First-principles data

SbSe2, neutral Sb vacancy in a sheet, 48-atom cell, Se-rich by PBEsol (remark: doubtful) -> formation energy 2.10 eV